When the Cl_Cu substitutional defect at the (112) symmetric [1-10]-tilt grain boundary in θ-CuAl2 (Cu-site substitution at the site of greatest compression, GB area per solute 0.83 nm²) is calculated with r²SCAN (remark: not checked against measurements; the solute relaxes over 1 Å off that site), the ΔE_seg from a substitutional site in bulk CuAl2 (negative = attractive) is -0.32 eV.